Simulation summary

At the r2SCAN meta-GGA level, orthorhombic In5Cu3Y2 (Ibam, No. 72) shows an Y 4d PDOS at E_F (states/eV/Y atom) of 0.78, a Cu 3d PDOS at E_F (states/eV/Cu atom) of 0.088, an In 5s PDOS at E_F (states/eV/In atom) of 0.042 and an In 5p PDOS at E_F (states/eV/In atom) of 0.28. At the r2SCAN meta-GGA level, orthorhombic Ga2Mg3 (Immm, No. 71) shows a Ga 4s PDOS at E_F (states/eV/Ga atom) of 0.076 and a Ga 4p PDOS at E_F (states/eV/Ga atom) of 0.44.